Calculated properties

We ran DFT (r2SCAN) on the (001) facet of YCo3 (Cmcm, orthorhombic) and found that its surface energy is 1.56 J/m2.